DFT results

At the GFN1-xTB (tight binding) level, Ge$_{3}$Si (space group P$\bar{6}$m2) (uniaxially strained by +1% along [0001]) shows an average volume per atom of 23.9 A^3/atom.

According to DFT-LDA, NiBr$_{3}$ (space group R$\bar{3}$) (keeping the CrBr$_{3}$ lattice) has a magnetic moment of 0.25 Bohr magnetons per atom.

According to DFT (PBEsol), a sheet of WMoS$_{4}$ (uniaxially strained in-plane by +1.5%, normal to a shortest lattice vector) has an electron affinity (EA) of 4.09 eV.

At the DFT-LDA level, Ti2Ni2GeSi (space group P21/m) (remark: doubtful: the average over energy may be far from the value at the Fermi level itself, and can even change the other way) shows a density of states within about 0.4 eV of the Fermi energy of 0.558 states/eV per atom.

According to DFT (PBE), ZrHf$_{2}$Si$_{2}$Ge (space group Cmmm) (under 15 GPa) has a density of states within about 0.2 eV of the Fermi energy of 0.400 states/eV per atom.

At the DFT (PBE) level, CaZn2 (space group Imma) shows a density of states within about 0.2 eV of the Fermi energy of 0.516 states/eV per atom.

According to RPBE+SOC, Pb$_{3}$S$_{2}$Se (space group P$\bar{3}$m1) (remark: doubtful: it includes the strain energy of another functional's geometry) has a formation energy from the elements of -0.41 eV/atom.

According to r2SCAN+rVV10, WTeO$_{6}$ (space group P4/mmm) (remark: doubtful) has a density of states within about 0.2 eV of the Fermi energy of 0.066 states/eV per atom.

According to DFT (PBE), Sn$_{2}$Si$_{3}$C$_{5}$ (space group Cm) (uniaxially strained by -2.4% along [010]) has a calculated direct band gap of 1.497 eV.

According to DFT (PBEsol), Na$_{9}$Ga$_{4}$ (space group Cmcm) (+3% (001) biaxial strain) has an average volume per atom of 27.3 A^3/atom.

According to HSE06@PBE, 18H-silicon carbide (space group P3m1) has a calculated direct band gap of 4.172 eV. When SiC (cubic, F-43m) is measured, the smallest direct gap is 6.0 eV (300 K).

At the DFT-LDA level, ZrPd$_{4}$Te$_{5}$Se$_{5}$ (space group P3m1) shows a calculated VBM–CBM gap of 0.00 eV.